DFT results

compound & system & functional & remark & O K-edge XANES peak height (absolute cross section, peak 1 of 3) [Mb] & O K-edge XAS peak cross-section (peak 2 of 3) [Mb] & O K-edge absorption cross section at the 3rd of 3 peaks [Mb] \\
\hline
low-density amorphous InGaZnO$_4$ (4.75 g/cm³) & O atom (neighbours In at 2.08 Å (which has 5 O), In at 2.08 Å (5 O), In at 2.12 Å (5 O)), defect-free quenched configuration #7, spectral broadening 1 eV, measured ZnO peak used as the energy calibration standard & r²SCAN with a full core hole & not checked against measurements; a learned potential made the glass & 1.35 & 0.71 & 0.49 \\